Calculated properties

Q: What does rev-vdW-DF2 give for a van der Waals heterostructure of monolayer GaSe on polar monolayer In₂Te₃ (α-In₂Se₃ structure) (2×2 GaSe on the tetrahedral side of a √3×√3 polar layer strained to match, 30° twist, P toward GaSe) (remark: not checked against measurements)?
A: The conduction band minimum of GaSe relative to the vacuum level below the polar layer is -4.725 eV.

Task: estimate the RPBE result for ordered Ir-for-Ru substitution (1 per 16 Ru sites) in ruthenium in P6₃/mmc, #194 (neutral Ru₁₅Ir supercell, space group P6̄m2, uniaxial tension along [0001], all other stress components relaxed) (remark: not checked against measurements; earlier instabilities weren't tested; the pure host has one before its peak; too small to tell from the k-mesh's error).
Answer: relative change in theoretical tensile strength σth vs. the pure host -1.8 %

Task: estimate the HSE06 on r2SCAN geometries result for an In atom (bonded to 6 O at 2.14 to 2.26 Å) in amorphous InGaZnO_x (In/Ga/Zn molar ratio 4/1/1) (pristine, quenched model 5) (remark: such values missed their lab check, which had only other elements; a learned potential made the glass; the sign means little, as η is near 1).
Answer: ¹¹⁵In nuclear quadrupole coupling constant (C_Q) 134 MHz

Q: What does HSE06 on r2SCAN geometries give for the recoil ejection of Hf from the surface of reconstructed m-HfO₂(001) (initially bare) with 2.8 O→S substitutions per nm² (Hf kicked along the outward surface normal, bonded by 4 Hf-O and 2 Hf-S bonds, 1.16 Å beneath the topmost atom, 1.06 nm² supercell, T = 0 K) (remark: not checked against measurements)?
A: The rigid dissociation energy for loss of neutral Hf (no atoms relaxed) is 21.95 eV.

Task: estimate the r2SCAN result for diffusion of the Cr_Ag-Vac_Ag complex in silver in Fm3̄m, #225 (path: the lowest for long-range travel) (remark: a rival form or path lies close; the same calculation in PBEsol missed its lab check).
Answer: pressure derivative of the migration barrier, dE_m/dP 3.0 Å³, rate of change of the diffusion barrier with equibiaxial tensile strain in the (111) plane, lowest value over orientations -30 meV/%, maximum ∂Em/∂ε_biax over orientations, (111) plane, tensile strain positive -12 meV/%, lowest (signed) strain coefficient of the migration energy among orientations, under uniaxial tension along [100] -51 meV/% and upper limit over orientations of the slope of hopping barrier versus tensile strain, uniaxial loading along [100] 21 meV/%

Task: estimate the HSE06 result for a complex of magnesium-site titanium and an oxygen vacancy defect in rock-salt magnesium oxide (charge -1, spin 3/2, about C4v symmetry, nucleus: Ti with 5 O at 2.23 to 2.36 Å, part of the defect and with the most spin) (remark: transition-metal guests' couplings missed their lab check; the orbital term is left out, and may be large).
Answer: ⁴⁷Ti anisotropic hyperfine coupling b (A∥ = a + 2b) 1.17 MHz

Task: estimate the r2SCAN on HSE06 geometries result for Si on Ga's site next to a vacancy of P in zinc-blende GaP in F-43m (charge -1, spin 1/2, about C1 symmetry, nucleus: Ga with 4 P at 2.36 to 2.37 Å, 3.99 Å from the atom with the most spin) (remark: a lower, rearranged state exists; the isotropic part lacks core polarization; in a test radical the isotropic part was over 25% off the all-electron value).
Answer: isotropic hyperfine parameter a(⁶⁹Ga) 120 MHz and axial hyperfine coupling constant b of ⁶⁹Ga (with A∥ = a + 2b) 6.33 MHz

Task: estimate the r2SCAN result for tin on the Al sublattice at the Σ3 (111)[11̄0] symmetric tilt grain boundary in RuAl with the CsCl structure (with 1.62 solute atoms per square nanometre) (remark: not checked against measurements).
Answer: segregation energy at the most favourable site relative to the corresponding bulk RuAl site, negative if bound -0.29 eV

Q: What does B2GP-PLYP-D3(BJ)//ωB97X-D3(BJ) give for the gas-phase dissociative ionization e⁻ + In(NH2)(NHtBu)2 → In(NH2)(NHtBu) + NHtBu⁺ (rearranged) + 2 e⁻ (remark: not checked against measurements)?
A: The thermodynamic threshold energy at 0 K is 7.75 eV.

Task: estimate the r2SCAN result for boron-site manganese in cubic boron arsenide.
Answer: nearest-neighbour Mn–As distance, charge state +1 2.29 angstrom, displacement of Mn from the lattice site in charge state +1 0.03 angstrom, nearest-neighbour Mn–As distance, charge state 0 2.29 angstrom, displacement of Mn from the lattice site in charge state 0 0.01 angstrom, nearest-neighbour Mn–As distance, charge state -1 2.27 angstrom and displacement of Mn from the lattice site in charge state -1 0.06 angstrom

Task: estimate the rev-vdW-DF2 with HSE06 band edges result for Cr on Al's site in InAl3As4 in P-43m (an ordered alloy, with the pure elements as reservoirs) (remark: not checked against measurements).
Answer: defect formation energy E^f for a mid-gap Fermi level 2.06 eV and most stable charge state with the Fermi level at midgap 0.00 e

Q: What does LAK on r2SCAN geometries give for an O atom (bonded to 3 Ga; 3.36 Å from the defect) at an O vacancy holding one H (charge -1; as H on metal; the missing O was bonded to 2 In and 2 Ga; nearest metals In at 1.6 Å, In at 2.1 Å, Ga at 2.2 Å, Ga at 2.3 Å and Zn at 3.4 Å) in amorphous In-Ga-Zn oxide (In:Ga:Zn = 2:3:1) (remark: such values missed their lab check; a learned potential made the glass; metals trap two of the electrons, and in HSE06 such forms are almost never as stable as charge +1)?
A: The ¹⁷O quadrupole coupling constant (C_Q) is 3.45 MHz.

Q: What does r2SCAN ΔSCF on r2SCAN+rVV10 geometries give for a C atom (in C2H4; bonded to 2 H and C, and to Si of the surface) of reacted C2H4 (inserted into a surface Ge-Si bond) on Si0.5Ge0.5(100)-(2×1), with one Cl on each dimer atom (coverage 0.82 per nm²) (remark: not checked against measurements; one random arrangement of the alloy; other products may be lower)?
A: The ΔBE(C 1s) vs. C bonded to 2 H and C in C₂H₄(g) is -1.18 eV, the C 1s chemical shift in the initial-state approximation, referenced to carbon bonded to 2 H and one C in the free C₂H₄ molecule is 1.33 eV and the C 1s final-state shift vs. C with 2 H and one C as nearest neighbors in C₂H₄ vapor is -2.51 eV.

Q: What does r2SCAN+rVV10 give for the etch step (*O)3Si(OH) + H2O(g) + H2O(g) → (*O)2Si(OH)2 + *OH + H2O(g) (H2O breaking the Si-O back bond, with a second H2O as the proton's relay) on α-cristobalite SiO₂(101) with 4.9 NH₂ per 100 Å² (1.63 nm² surface cell) (remark: not checked against measurements; the surface is metastable, as it has a lower form)?
A: The ΔE_ads of the co-adsorbed reactant pair (negative if favorable) is -1.24 eV, the reaction energy ΔEr (free reactants → free products) is 0.47 eV, the net energy change from separated reactants to separated products at the best site located is -0.14 eV and the relative energy of the adsorbed product state (separated reactants = 0) is 0.02 eV.

Task: estimate the rev-vdW-DF2 result for Al–Cl bond scission in AlCl* to give Al* and Cl* on Al-terminated NiAl(100) (remark: this method puts whole depositions too far uphill).
Answer: reaction energy with each species adsorbed separately -0.31 eV

Q: What does r2SCAN molecular dynamics give for the recoil ejection of Si from the surface of β-Si₃N₄(101̄0) (bare, then 2 N exchanged for 3 O, 0.8/nm²) (Si kicked along the outward surface normal, bonded by 3 Si-N and 1 Si-O bonds, 2.20 Å beneath the topmost atom, 1.32 nm² supercell, T = 0 K) (remark: not checked against measurements)?
A: The recoil energy at the ejection threshold is 21.7 eV and the threshold recoil energy as a multiple of the removal energy without relaxation is 1.29.

Task: estimate the RPBE + transition-state theory with a kT/h prefactor result for an O vacancy near the interface of HfO2 on Si(001) (1.1 Å into the amorphous HfO2 from interface 1, the upper (001) face of Si against HfO2, total charge 0, reaction: the O vacancy + H2 → 2 H on its cations) (remark: one path at one site in one model; the bonds that change differ from those named; more than one step, with one saddle converged; the reactants have a lower arrangement; not checked against measurements).
Answer: log10 of the forward rate constant (s⁻¹) from the ZPE-corrected barrier at 125 °C 6.4 and log10 of the forward rate constant (s⁻¹) from the ZPE-corrected barrier at 400 °C 9.3

Q: What does r2SCAN give for a complex of lanthanum-site germanium and oxygen-site nitrogen in hexagonal lanthanum oxide in P3̄m1, #164 (O site (4 × La, 2.37–2.45 Å), q = +2) (remark: such values missed their lab check, which had only other elements)?
A: The La 3d XPS binding energy shift from the pristine host (initial-state approximation, one atom 2.9 Å away from the defect center) is 0.28 eV, the La 3d XPS binding energy shift from the pristine host (initial-state approximation, one atom 3.2 Å away from the defect center) is 0.25 eV, the La 3d XPS binding energy shift from the pristine host (initial-state approximation, one atom 3.3 Å away from the defect center) is 0.07 eV, the La 3d XPS binding energy shift from the pristine host (initial-state approximation, one atom 3.4 Å away from the defect center) is 0.11 eV, the La 3d XPS binding energy shift from the pristine host (initial-state approximation, one atom 3.9 Å away from the defect center) is 0.46 eV and the La 3d XPS binding energy shift from the pristine host (initial-state approximation, one atom 4.2 Å away from the defect center) is 0.34 eV.

Q: What does ωB97M-V//ωB97X-D3(BJ) give for the oxidative addition reaction MoBr₄ + CH₃OH → MoH(CH₃O)Br₄ in the gas phase (remark: this method missed its lab check on transition metals' reaction enthalpies)?
A: The molar reaction enthalpy ΔrH at T = 298 K is 120.8 kJ/mol, the reaction Gibbs free energy (T = 100 °C, p = 1 bar) is 178.7 kJ/mol, the reaction Gibbs free energy (T = 200 °C, p = 1 bar) is 194.1 kJ/mol, the reaction Gibbs free energy (T = 300 °C, p = 1 bar) is 209.1 kJ/mol and the reaction Gibbs free energy (T = 400 °C, p = 1 bar) is 224.0 kJ/mol.

Q: What does HSE06 on r2SCAN geometries give for an H atom (neighbours Ga at 1.62 Å (which has 2 O), In at 2.06 Å (5 O); nearest O at 2.36 and 2.48 Å) at an O vacancy with one H 2.8 Å away (charge 0; as H on metal; the missing O was bonded to 2 In and 1 Ga; the metals nearest to the vacant site are Ga at 1.8 Å, Ga at 2.3 Å, In at 2.4 Å, Zn at 2.5 Å and In at 2.9 Å) in amorphous InGaZnO_x (In/Ga/Zn molar ratio 4/2/3) (remark: not checked against measurements; a learned potential made the glass; it may ionize in a larger cell; this form is never the stable one in HSE06)?
A: The isotropic hyperfine coupling a_iso(¹H) is 146 MHz, the principal hyperfine parameter Aii of ¹H (smallest in magnitude) is 142 MHz, the ¹H hyperfine coupling tensor principal component (intermediate in magnitude) is 143 MHz and the ¹H HFCC (largest-magnitude principal component) is 153 MHz.

Q: What does optB86b-vdW on r2SCAN geometries give for Sc solute in dimolybdenum carbide in Pbcn, #60 (chemical-potential range limited by precipitation of the pure elements or by vacancies forming spontaneously, without other compounds as competing phases) (remark: the same calculation in r2SCAN missed its lab check)?
A: The Q (V_Mo mechanism, equilibrium, Mo-rich, from the most stable site) is 5.36 eV and the equilibrium Ea for Mo-vacancy-assisted diffusion from the ground-state site, C-rich is 5.08 eV.

Task: estimate the PBEsol on rescaled r2SCAN geometries result for a free-standing 0.65 nm thick (0001) film of Os in P63/mmc (3 atomic layers, with 7.7 N atoms/nm² adsorbed in an ordered layer on the top face, 300 K, current along [11-20]) (remark: not checked against measurements).
Answer: ballistic conductance normalised to width 9.57 G₀/nm, Sharvin conductance per unit cross section GSh/A 1.15 ×10¹⁵ S/m², specific ballistic conductance (G/A) divided by its bulk value 0.966, conductivity relative to bulk at the same constant relaxation time 0.560 and ballistic conductance normalised by that of the bare film for the same transport direction 0.762

Task: estimate the HSE06 on r2SCAN geometries result for an O atom (bonded to 4 In; 3.07 Å from the defect) at an O vacancy holding one H (charge -1; as H on metal; the missing O was bonded to 4 In; nearest metals In at 1.7 Å, In at 2.4 Å, In at 2.4 Å, In at 2.8 Å and Zn at 3.4 Å) in indium zinc oxide (amorphous, 5 In per 1 Zn) (remark: such values missed their lab check; a learned potential made the glass; metals trap two of the electrons, and in HSE06 such forms are almost never as stable as charge +1).
Answer: ¹⁷O quadrupole coupling constant (C_Q) 3.16 MHz

Q: What does LAK on r2SCAN geometries give for an O atom (bonded to 1 Ga and 3 Zn; 3.34 Å from the defect) at an O vacancy (charge +2; the missing O was bonded to 1 In and 2 Ga; nearest metals Ga at 1.7 Å, In at 2.3 Å, Ga at 2.9 Å, Ga at 3.0 Å and In at 3.5 Å) in amorphous InGaZnO_x (In/Ga/Zn molar ratio 3/2/1) (remark: such values missed their lab check; a learned potential made the glass)?
A: The ¹⁷O quadrupole coupling constant (C_Q) is 3.62 MHz.